Calculated properties

## monoclinic Cs2CdV2O6Cl2 (Cm, no. 8)
DFT (r2SCAN) results
vibrational free energy (50 K): 53 meV/atom
vibrational free energy (100 K): 48 meV/atom
vibrational free energy (200 K): 28 meV/atom
vibrational free energy (298 K): -1 meV/atom
vibrational free energy (600 K): -127 meV/atom
vibrational free energy (1000 K): -350 meV/atom